DFT results

* Sr3As2O8 [R-3m], neutral O vacancy (3-fold site), 52-atom cell, from the pure elements: DFT (PBEsol) (remark: doubtful: it includes the strain energy of another functional's geometry) ΔEf 2.8 eV
* LaIrSi3 [I4mm], aluminum incorporated on the silicon sublattice (5-fold site), 16.7% Al: DFT (LDA) N(E) within ~0.4 eV of EF 0.332 states/eV per atom
* Na2ZnGeO4 (1 1 0) surface [C222_1], 10.9 Å film: HSE06@PBE computed minimum direct band gap 4.386 eV
* LiAg2Cd (1 1 0) surface [P4/mmm], 4.5 Å film: PET-MAD-S 1.6 (machine-learned potential) specific surface energy 0.7 J/m2
* LaTi2TaO8 (1 0 0) surface [I-4m2], 10.6 Å film: DFT (PBE) average nearest-neighbor distance 1.879 angstrom, slab thickness d between the centres of the outermost atoms 9.442 angstrom, minimum interatomic distance 1.710 angstrom
* hcp Ag [P63/mmc], (11-20) surface, 5.7 Å film: SCC-DFTB (tight binding) specific surface energy 1.2 J/m2 [lab value: Ag (Fm-3m): mean surface energy = 1.14 J/m² (crystal-vapor)]
* alpha-Ge (0 0 1) surface, 8.6 Å film, hydrogen-capped: DFT (PBE) computed VBM–CBM gap 1.1 eV
* MoIr (11-20) surface [P-6m2], 9.6 Å film: PW91 (remark: doubtful: it includes the strain energy of another functional's geometry) specific surface energy 3.2 J/m2
* φ-AgIn2 [I4/mcm], neutral nitrogen in an interstitial position, 24-atom cell, Ag-rich: PET-OMat-S (machine-learned potential) ΔEf 1.4 eV
* BeAlGaO4 [P2_1/m]: DFT (r2SCAN) conduction-band effective mass 0.43 m0
* CrFeCoZn (1 1 0) surface [F-43m], 6.1 Å film: DFT (PBEsol) computed VBM–CBM gap 0.0 eV
* InGaSSe [P-3m1], sheet, 2 layers: PBE+D3 computed VBM–CBM gap 1.3 eV
* CuO (1 0 1) surface [P4_2/mmc], 5.1 Å film: DFT (PBE) specific surface energy 0.5 J/m2
* HfSnS3Se [P3m1], arsenic incorporated on the sulfur sublattice (site 2 of 3), 1 in 12: optB88-vdW (remark: doubtful: it includes the strain energy of another functional's geometry) energy of substitution 2.9 eV
* diamond cubic Si [Fd-3m], (001) surface, 6.8 Å film, hydrogen-capped: hybrid DFT (HSE06) ionization potential 5.8 eV
* In2GaAl2As5 [R3m], (11-20) surface, 6.2 Å film: PET-MAD-S 1.6 (machine-learned potential) specific surface energy 0.7 J/m2